DFT-r2SCAN predicts that ReTc<sub>3</sub>Y<sub>2</sub> (space group P6<sub>3</sub>/mmc) has an E<sub>form</sub> of -0.18 eV atom⁻¹.
DFT-r2SCAN gives Ca<sub>6</sub>HfS<sub>8</sub> (space group Fm-3m) a κ<sub>lat</sub> along the a axis at 300 K from the phonon Boltzmann equation in r2SCAN of 5.46 W m⁻¹ K⁻¹, a κ<sub>lat</sub>,b (300 K, BTE, r2SCAN) of 5.46 W m⁻¹ K⁻¹, a lattice contribution to the c-axis thermal conductivity at 300 K from Boltzmann transport theory at the r2SCAN level of 5.46 W m⁻¹ K⁻¹, a MFP below which phonons contribute 50% of κ<sub>lat</sub> at 300 K (r²SCAN, BTE) of 26.5 nm, a direction-averaged phonon thermal conductivity of the isotopically pure crystal at 300 K from the Boltzmann transport equation with r2SCAN of 5.56 W m⁻¹ K⁻¹ and a relative weight of four-phonon processes in the scattering of heat-conducting phonons at 300 K (r2SCAN Boltzmann transport) of 6.3 %.
DFT-r2SCAN gives BGe<sub>3</sub>Ta<sub>5</sub> (space group P6<sub>3</sub>/mcm) a principal plasma energy ratio ħω_p,mid/ħω_p,max of 0.79, a solar absorptance of a flat surface of 41 %, a luminous transmittance in daylight (200 nm film) of 0.00 %, a localized surface plasmon resonance quality factor −ε<sub>1</sub>/ε<sub>2</sub> at 555 nm of 0.00, a R(555 nm) of 53 % and a polarization-dependent reflectance difference (555 nm) of 2 points.
r²SCAN+rVV10 gives Cu3HgTe2 (space group C2/m) a volume per atom of 21.9 Å³ per atom.
Boltzmann equation in PET-OMat, on a structure that the potential relaxed and DFT didn't gives Ni2GeO4 (space group Fd-3m) (temperature: 300) a mode-averaged relative phonon linewidth ⟨Γ/ω⟩ (MLFF + BTE, 300 K) of 1.04 %, a proportion of lattice thermal conductivity due to interband phonon tunnelling at 300 K (Boltzmann transport, machine-learned interatomic potential) of 1.68 %, a fraction of the scattering of heat-carrying phonons arising from four-phonon (4ph) processes at 300 K in a Boltzmann transport calculation with a machine learning interatomic potential (MLIP) of 3.8 % and a κ-weighted median phonon MFP (MLIP, BTE, 300 K) of 121.1 nm.
r²SCAN+D4 gives the (001) surface of As2SO6 (space group P21212) a surface energy per unit area of 0.17 J/m².
DFT-HSE06 gives Mg2Pt3O8 (space group P63mc) a computed smallest direct band-gap energy E<sub>g</sub>,dir of 2.93 eV.
DFT-r2SCAN gives Cl<sub>6</sub>IrMn (space group Fm-3m) a volume per atom of 27.7 Å³ per atom.
DFT-r2SCAN predicts that a (11-3)-oriented Ca<sub>5</sub>N<sub>6</sub>Si<sub>2</sub> surface (space group C2/m) has a surface energy per unit area of 1.17 J/m².
DFT-r2SCAN predicts that Sr3Nb6O11 (space group P-3m1) has a r2SCAN electronic dielectric constant of 6.82.
DFT-r2SCAN predicts that Zr5C3As2 (space group R-3m) has a ρ<sub>ph</sub>(300 K) along the best-conducting direction (r2SCAN, SOC-corrected where applicable) of 25.38 μΩ-cm.
In the lab, NiSeO4 (Cmcm) shows a density of 4.808 g/cm³ (NiSO4 type, 298 K, X-ray density, X-ray powder diffraction). DFT-r2SCAN predicts that nickel(II) selenate (space group Cmcm) has a calculated density of 4.82 g cm⁻³, an energy relative to competing phases of -47 meV atom⁻¹ and a cohesive energy per atom of 3.97 eV atom⁻¹.
DFT-r2SCAN predicts that a (3-2-12)-oriented AlOZr<sub>6</sub> surface (space group R-3) has a workfunction of 3.47 eV.
Boltzmann transport at a constant relaxation time (r²SCAN's bands fitted to HSE06's, with spin-orbit coupling) gives Ga<sub>2</sub>GeTe (space group I-42d) (temperature: 900, bands: hse06, doping: 19) a CRTA Seebeck coefficient α at 900 K for 10¹⁹ cm⁻³ electron doping of -346 μV K⁻¹, an electron inertial (conductivity) effective mass at 900 K for n = 10¹⁹ cm⁻³ of 0.15 m0, a complexity factor at 900 K under 10¹⁹ cm⁻³ electron doping of 5.9, a peak thermoelectric power factor (PF) for electrons at 900 K with a constant relaxation time of 10 fs of 96.9 μW/(cm K²), a doping-optimised n-type power factor along the most favourable axis at 900 K for a 10 fs scattering time of 105.4 μW/(cm K²) and a thermoelectric power factor (PF) anisotropy ratio, best/worst axis, with electron doping optimized for the best axis (T = 900 K) of 1.3.
HSE06 with spin-orbit coupling where it matters, over all directions predicts that GeIn<sub>2</sub>S (space group I-42d) has a m<sub>e</sub>* of 0.06 m0.
DFT-r2SCAN gives a (311)-oriented Heusler Co<sub>2</sub>MnSb surface (space group Fm-3m) a surface energy per unit area of 1.86 J/m².